First-principles data

crystal  method  remark  result
melt-quenched amorphous Si-Al-Ca-O (cation ratio Si:Al:Ca = 50:33:17)  r2SCAN+rVV10  a learned potential made the glass  density (d) 2.664 g/cm³; Young's modulus (Y) 83.349 GPa; mean number of nearest neighbours around a cation 4.470; mean nearest-neighbour bond distance 1.871 Å; per-atom formation energy -3.127 eV atom⁻¹
melt-quenched amorphous Si32.7Sr3.6O52.8N10.8  a learned potential  -  mass per unit volume 2.636 g/cm³; number density of atoms 71.046 atoms/nm³; mean cation co-ordination number 4.286